{"compound": "Al in place of one Ni atom 3.4 Å below the ferromagnetic Ni(100) surface", "method": "rev-vdW-DF2", "remark": "this method missed its lab check on pure metals", "substitution energy (Al taken from solid Al, Ni returned to ferromagnetic solid Ni) [eV]": -1.57, "segregation energy (from the like site 5.2 Å deep, negative if this site is favored) [eV]": 0.03}
{"compound": "TaN", "space_group": "Fm-3m", "system": "randomly placed Ta vacancies, 2.9 per 100 lattice sites, or 6% of the Ta sites", "method": "r²SCAN on PBEsol geometries", "remark": "the perfect host distorts too", "density of states at the Fermi level [states/(eV atom)]": 0.30}
{"compound": "SiH3(NMe2) adsorbed on α-cristobalite SiO2(101) with 4.9 F per nm²", "system": "coverage 0.61 per nm², intact", "method": "HSE06-D3//r²SCAN+rVV10", "remark": "not checked against measurements", "adsorption energy (negative if bound) [eV]": -0.44}
{"compound": "borophosphosilicate glass (Si₂₈B₆P₄O₇₅, B:P:Si = 3:2:14)", "system": "one H2 molecule, at one cell's bottleneck, in a ring of 5 Si, 3 B, 2 P and 10 O atoms, centred 1.93 Å from the nearest atom of the undisturbed glass, closest contact H to O 2.23 Å", "method": "rev-vdW-DF2 on r²SCAN+rVV10 geometries", "remark": "not checked against measurements; the glass is a bond-switching model", "barrier to permeation (highest point of the easiest path through the glass, relative to the free gas) [eV]": 0.47, "barrier to diffusion (highest point of the easiest path through the glass, relative to the lowest site) [eV]": 0.63}